When SrLa₂Ag₂ (P4/mbm) is calculated with DFT-r2SCAN, the interband ε2 (0.5 eV) is 80, the interband ε2 (0.75 eV) is 43, the interband ε2 (1 eV) is 38, the interband ε2 (1.25 eV) is 27, the interband ε2 (1.5 eV) is 16 and the interband ε2 (2 eV) is 11.
When EuIr4B4 (P42/n) is calculated with DFT-r2SCAN, the electrons per atom (filled shells, Eu 5d) is 1.7, the band centre from the Fermi level (filled shells, Eu 5d) is -4.10 eV, the electrons per atom (filled shells, Eu 4f) is 6.7, the band centre from the Fermi level (filled shells, Eu 4f) is -0.50 eV, the electrons per atom (filled shells, Ir 5d) is 7.8 and the band centre from the Fermi level (filled shells, Ir 5d) is -4.03 eV.